{"formula": "BePdF₆", "sg": "R3̄", "case": "-1.2% isotropic strain within the (0001) plane", "xc": "HSE06@PBE", "calculated minimum vertical band gap [eV]": 3.669}